Simulation summary

We ran TASK on Ni incorporated on the Co sublattice (NiCo) in GaCoCr2O6 (R3) (dopant: Ni, 14.3%) (remark: doubtful: the moment doesn't fit the electron count, so bands are partly filled on this k-mesh) and found that its total spin magnetic moment of the cell is 66.75 μB and its largest local spin magnetic moment μ_spin is 3.162 μB.

When neutral antisite Na on the Hf sublattice (NaHf) (site 2 of 2) in Hf2BiNaO6 (R3) (40 atoms/cell) is calculated with DFT-r2SCAN, the total spin magnetic moment of the cell is 1 μB and the largest local spin magnetic moment μ_spin is 0.204 μB.

We ran DFT-PBEsol on Se incorporated on the I sublattice (SeI) (site 2 of 2) in TlScK2I6 (R3) (on 1 of 24 sublattice sites) and found that its total spin magnetic moment of the cell is 1 μB and its largest local spin magnetic moment μ_spin is 0.366 μB.

When a neutral Zn vacancy (VZn) (site 5 of 5) in ordered Cd0.5Zn0.5S0.8Se0.2 (Cm) (40 atoms/cell) is calculated with DFT-r2SCAN (remark: doubtful: the moment doesn't fit the electron count, so bands are partly filled on this k-mesh), the total spin magnetic moment of the cell is 1.182 μB and the largest local spin magnetic moment μ_spin is 0.236 μB.

We ran DFT-r2SCAN on a neutral Nb interstitial in Mg2Nb2O7 (P-1) (44-atom cell) and found that its total spin magnetic moment of the cell is 1 μB and its largest local spin magnetic moment μ_spin is 0.466 μB.

When Bi incorporated on the Te sublattice (BiTe) (site 4 of 6) in Hg2BeTe3 (P3m1) (on 1 of 24 sublattice sites) is calculated with DFT-HSE06 (remark: doubtful), the total spin magnetic moment of the cell is 0.000 μB and the largest local spin magnetic moment μ_spin is 0.000 μB.

When S incorporated on the F sublattice (SF) in Y2SrF8 (P4/mmm) (on 1 of 24 sublattice sites) is calculated with DFT (LDA), the total spin magnetic moment of the cell is 1 μB and the largest local spin magnetic moment μ_spin is 0.803 μB.

When a neutral Cu interstitial in LiSc2BiO6 (R3) (40-atom cell) is calculated with DFT-PBEsol, the total spin magnetic moment of the cell is 1 μB and the largest local spin magnetic moment μ_spin is 0.558 μB.

We ran DFT-PBEsol on Ga incorporated on the Sn sublattice (GaSn) in ilmenite-type calcium metastannate (dopant: Ga, 12.5%) and found that its total spin magnetic moment of the cell is 1 μB and its largest local spin magnetic moment μ_spin is 0.110 μB.

When a neutral O vacancy (next to 5 Li and 1 Np) in Li4NpO5 (I4/m) (30-atom cell) is calculated with EV93, the total spin magnetic moment of the cell is 5 μB and the largest local spin magnetic moment μ_spin is 2.379 μB.

We ran r2SCAN+D3(BJ)-ATM on Bi incorporated on the Hf sublattice (BiHf) in HfLa2CaO6 (R3) (on 1 of 4 sublattice sites) and found that its total spin magnetic moment of the cell is 1 μB and its largest local spin magnetic moment μ_spin is 0.168 μB.

We ran DFT (LDA) on Zr incorporated on the Mg sublattice (ZrMg) in chalcopyrite magnesium germanium diphosphide (on 1 of 10 sublattice sites) (remark: doubtful: the moment doesn't fit the electron count, so bands are partly filled on this k-mesh) and found that its total spin magnetic moment of the cell is 1.704 μB and its largest local spin magnetic moment μ_spin is 0.574 μB.

We ran DFT-r2SCAN on Si incorporated on the O sublattice (SiO) in CaC2-type barium dioxide (on 1 of 16 sublattice sites) and found that its total spin magnetic moment of the cell is 2 μB.

We ran DFT-r2SCAN on Sr substituting for In in InGaZnO4 (R3m) (1 in 4) and found that its total spin magnetic moment of the cell is 1 μB and its largest local spin magnetic moment μ_spin is 0.078 μB.

We ran DFT-r2SCAN on Sb incorporated on the Si sublattice (SbSi) in zinc metasilicate (Ibam) (on 1 of 8 sublattice sites) and found that its total spin magnetic moment of the cell is 1 μB and its largest local spin magnetic moment μ_spin is 0.201 μB.

We ran TM on O incorporated on the F sublattice (OF) (4-fold site) in MnKRb2F6 (I4/m) (on 1 of 18 sublattice sites) and found that its total spin magnetic moment of the cell is 11 μB and its largest local spin magnetic moment μ_spin is 3.643 μB.